- Pt(CH₂CHCH₂)₂ + O → Pt(CH₂CHCH₂)(CH₂CHCH) + OH reaction with all species adsorbed on Pt(111): harmonic transition-state theory on optB88-vdW//rev-vdW-DF2 (remark: the same calculation in rev-vdW-DF2 missed its lab check on barriers) log10 of the forward reaction rate per site in s⁻¹ at unit coverages and 200 °C 0.9, log10 of the forward reaction rate per site in s⁻¹ at unit coverages and 300 °C 3.2, log10 of the forward reaction rate per site in s⁻¹ at unit coverages and 400 °C 4.8, log10 of the reverse rate constant in s⁻¹ at 300 °C, per site at unit coverages 3.3
- Ga diffusion along the Σ11 (113)[1-10] symmetric tilt grain boundary in fcc Rh: r2SCAN meta-GGA (remark: this method missed its lab check) segregation energy from the energetically most favorable site in bulk rhodium (negative if exothermic) -0.17 eV
- Si–Ge bond oxidation reaction between SiH₃-GeH₃ (cluster representation of SiGe) and the aqueous H₂O₂/NH₃ system, nonconcerted oxidation, 3 additional explicit H₂O, 1 M preformed etchant complex: LC-ωPBE-D3(BJ)/SMD//B3LYP-D4 (remark: this method missed its lab check; the change with temperature is unreliable; ωB97M-V's barriers for Ge and SiGe are far above those from measured etch rates) per-bond log10 TST rate (rate in s⁻¹) for 1 M preassociated etchant at T = 80 °C -3.6
- reaction 5 Al(CH3CH(CH2)CH3)3(g) + Ti(N(CH3)2)2Cl2(g) → Al3Ti(s) + 2 AlCl(g) + 15 CH3C(CH2)CH3(g) + 2 CH3NCH2(g) + 17/2 H2(g): r2SCAN+rVV10//rev-vdW-DF2 (remark: this method missed its lab check, putting depositions too far uphill) ΔEel for the reaction 18.12 eV, ΔG at 200 °C with each gas at 1 bar 0.58 eV, ΔG at 300 °C with each gas at 1 bar -2.52 eV, ΔG at 400 °C with each gas at 1 bar -5.64 eV
- carborundum in P6₃mc, O_i at the C-terminated core of the 90° Shockley partial of a basal-plane dislocation, 4H polytype, Burgers vector 1/3⟨1-100⟩, line along ⟨11-20⟩, glide plane (0001), core structure: glide set, with the single-period reconstruction, one defect per 12.3 Å of line: r2SCAN meta-GGA dNN(O) at the dislocation core, q = +1 1.74 angstrom, Löwdin atomic charge of O at the dislocation core (defect charge state +1) -0.72 e, distance from the dislocation core center to the most stable site, q = +1 1.4 angstrom, excess Voronoi volume, in the undecorated dislocation core, of the lowest-energy site for defect charge +1 -1.8 %
- rearranged form of amorphous HfO2 with F, then modified (O replaced by 2 F: 3.3 per nm²), recoil ejection of HfF from the surface, kick along the outward normal to the group HfF as a whole, which has 1 Hf-O and 5 Hf-F bonds to the surface and whose Hf lies 2.21 Å below the highest atom, 1.19 nm² cell at 0 K: HSE06 on r2SCAN geometries (remark: not checked against measurements; a learned potential made the glass) energy required to fully detach neutral HfF without re-optimisation of either fragment 22.32 eV
- interstitial O near the interface of SiO2 on Si3N4, 1.5 Å into the amorphous Si3N4 from interface 2, bonded to 3 Si at charge +2, bonded to 2 Si at charge -2, Fermi level at the VBM of amorphous Si3N4, against O2 molecules: HISS (remark: one site in one model; not checked against measurements) formation energy, charge state 0 -0.29 eV
- copper dialuminide in I4/mcm, random distribution of Ag on the Al sublattice, Al-site fraction 4%, overall site fraction 2.9/100: DFT (PBEsol) shortest Ag–Ag distance 3.13 angstrom, minimum Ag–Cu nearest-neighbor distance 2.65 angstrom, minimum Ag–Al nearest-neighbor distance 2.65 angstrom, shortest Cu–Cu distance 2.38 angstrom, minimum Cu–Al nearest-neighbor distance 2.48 angstrom, shortest Al–Al distance 2.68 angstrom
- NbAs in I41md, free-standing 0.68 nm thick (112) film, 6 atomic layers, unlike faces with the top one Nb-terminated, with 3.2 F atoms/nm² adsorbed in an ordered layer on the top face: r2SCAN meta-GGA (remark: magnetic here, unlike the bulk, perhaps spuriously; functionals differ widely on its moments) maximum magnetic moment per atomic site 0.78 μ_B, lowest site magnetic moment (largest moment taken as positive) -0.03 μ_B, summed site magnetic moments Σm_i per 13-atom cell 2.39 μ_B
- gaseous LaC14H19O in the saturated vapor over solid La2(OtBu)2(C5H5)4, P21/c molecular solid, 2 f.u. in each primitive cell, hypothetical packing borrowed from the analogous erbium compound: rev-vdW-DF2 (remark: this method missed its lab check on differences between like compounds; melting and decomposition are ignored; this method overstates metal-organics' vapor pressures, on average over tenfold; a very soft mode may overstate the entropy and pressure; this functional's sublimation energies depend on the pseudopotentials) yi at T_sat(1 Torr) 0.42
- H₂O₂ adsorbed on the Ir(111) surface with 1.9 preadsorbed EtCp ligands per nm², supercell area of 1.61 nm²: optB88-vdW//rev-vdW-DF2 (remark: the same calculation in rev-vdW-DF2 missed its lab check on clean surfaces; the clean surface's cell may differ in width; it binds differently on the clean surface) E_ads − E_ads(clean surface), positive if weaker -0.10 eV
- EtCp adsorbed on Ni/Si-terminated NiSi(111) precovered with 1.3 (EtCp) per nm², supercell area of 1.54 nm²: rev-vdW-DF2 d_min(C–Si), adsorbate C to surface Si 1.94 angstrom, d_max(C-C) within the adsorbate 1.55 angstrom
- trinickel silicide in Pm3̄m, argon trapped by the silicon vacancy, Ar coordination: 12 Ni, includes vacancy creation, reference states: gaseous Ar, pure element for removed Si: r2SCAN meta-GGA (remark: not checked against measurements) solution energy E_sol excluding zero-point energy 8.97 eV, ZPE-corrected solution energy 9.00 eV
- Si-O bond breaking by HF(aq) in SiO₂ modeled as a Si(OH)₂F-OSi(OH)₃ cluster, plus 4 explicit H2O, etchant conc. 1 M, proceeding associatively: ωB97M-V/SMD//B3LYP-D4 (remark: this method missed its lab check) ΔG‡ component at 25 °C from the electronic energy in vacuum -40.0 kJ/mol, solvation part of ΔG_act (continuum model, T = 25 °C) -11.2 kJ/mol, ZPE correction to the activation free energy at 25 °C 22.6 kJ/mol, thermal enthalpy component of the free energy barrier at 25 °C -8.5 kJ/mol, entropy term (-TΔS) of the free energy barrier at 25 °C 75.4 kJ/mol
- hydroxylated α-Al2O3(0001), with 15.3 bridging OH per nm², N atom (in C9H24N3Zr; bonded to 2 C and Zr; accepting an H bond from O; one of 3 alike) of the adsorbed product of the step O-H* + Zr(NEtMe)4 → O-Zr(NEtMe)3* + HNEtMe, coverage 0.73 per nm²: r2SCAN ΔSCF on r2SCAN+rVV10 geometries (remark: its lab check passed, but had no case like this; the product may have lower forms) binding energy Eb of the nitrogen 1s level with respect to the vacuum level of the surface without adsorbates (calibrated to one measured line) 401.25 eV
- Co(CO)3(NO) adsorbed on Co/Si-terminated CoSi2(110): r2SCAN+rVV10//rev-vdW-DF2 (remark: the same calculation in rev-vdW-DF2 missed its lab check; a bond is so stretched that an adsorbate may be little more than its pieces; a ligand is bound by another atom than usual) adsorption energy E_ads (negative = bound) -2.78 eV, formation energy w.r.t. Co(s) + CH₄(g) + H₂O(g) + NH₃(g) + H₂(g) 7.27 eV